DFT results

When substitutional Co on the Si site in 3C-silicon carbide (3C polytype, charge 0, spin 1/2, about Cs symmetry, nucleus: C with 3 Si at 1.85 to 1.86 Å and 1 Co at 1.94 Å, 1.94 Å from the atom with the most spin) is calculated with r²SCAN on HSE06 geometries, the local spin population from Voronoi analysis is 0.130 electrons.
When substitutional Ti on the Al site in AlN (aluminum nitride) (charge -1, spin 1, about C3v symmetry, nucleus: Al with 4 N at 1.85 to 1.92 Å, 2.93 Å from the atom with the most spin, mean of 3 alike) is calculated with HSE06 (remark: the sign means little, as η is near 1), the ²⁷Al quadrupolar coupling constant is -1.86 MHz and the asymmetry parameter η is 0.90.
We ran r²SCAN+rVV10 on rescaled rev-vdW-DF2 geometries on Ti in place of one N atom in the top plane of the TiN(100) surface (Ti relaxes off the site) (remark: the same calculation in rev-vdW-DF2 missed its lab check on pure metals; magnetic, but relaxed without spin; metastable, as the impurity lies lower away from the site) and found that its replacement energy of N by Ti, with solid Ti as the Ti source and gaseous NH₃ minus 3/2 H₂ as the N reservoir is 5.00 eV.
When an O atom (bonded to 1 Ga and 3 Zn; 2.84 Å from the defect) at interstitial H (charge -1; as H on metal; nearest metals Ga at 1.6 Å, Zn at 2.1 Å, Ga at 2.9 Å, Zn at 3.0 Å and Zn at 3.3 Å) in amorphous gallium-zinc oxide (1:1 Ga:Zn) is calculated with HSE06 on r²SCAN geometries (remark: such values missed their lab check; a learned potential made the glass; usually not the lowest form at this charge), the nuclear quadrupole coupling constant C_Q of ¹⁷O is 2.49 MHz.